Calculated properties

Task: estimate the PBEsol result for SnHg6S3Te4 in #8 (remark: doubtful: a label or description may not fit the structure that was computed).
Answer: first-shell ⟨d⟩ at the Hg site 2.632 Å

Q: What does PBEsol give for PbHg3Se2Te2 in #8?
A: The first-shell ⟨d⟩ at the Hg site is 3.059 Å.